Calculated properties

(100) cubic RhCu3Be4 surface in Im-3m | DFT-r2SCAN | surface energy 2.18 J/m2
Ac2BiO2 in Cmce, (311) surface | r²SCAN+rVV10 (remark: perhaps lowered by a distortion) | surface energy 0.89 J/m2
(103) tetragonal Hf3Al7Si2 surface in I-4m2 | DFT-r2SCAN | surface energy 1.59 J/m2
(100) orthorhombic Ni5Si3 surface in Amm2, treated as non-magnetic | DFT-r2SCAN | surface energy 1.53 J/m2
ZnPtTeO6 in P42nm, (210) surface | DFT-r2SCAN (remark: may be polar) | surface energy 1.48 J/m2
(10-10) rhombohedral Fe4CoNi2 surface in R-3m | DFT-r2SCAN | surface energy 2.54 J/m2
(021) orthorhombic Nb3C surface in Pmmn | DFT-r2SCAN | surface energy 2.54 J/m2
(101) tetragonal Fe2Rh surface in I4/mmm | DFT-r2SCAN | surface energy 2.51 J/m2
(101) chalcopyrite ZnSiAs2 surface in I-42d | DFT-r2SCAN | surface energy 0.85 J/m2
(101) orthorhombic ScIrTe surface in Pnma | r²SCAN+rVV10 | surface energy 0.92 J/m2
(104) tetragonal CdZnSb3As surface in P41 | DFT-r2SCAN (remark: may be polar) | surface energy 0.44 J/m2
(01-12) rhombohedral CrB2 surface in R-3m | DFT-r2SCAN | surface energy 2.79 J/m2
(0001) trigonal CsLu4Ga3Sn2O15 surface in P3 | DFT-r2SCAN | surface energy 0.20 J/m2
(021) monoclinic InWO4 surface in C2/m | r²SCAN+U (remark: perhaps lowered by a distortion) | surface energy 0.87 J/m2
(10-12) trigonal Cd5P2I4 surface in P31m | r²SCAN+rVV10 | surface energy 0.33 J/m2
MgCuSb in I-4c2, (001) surface | DFT-r2SCAN | surface energy 0.57 J/m2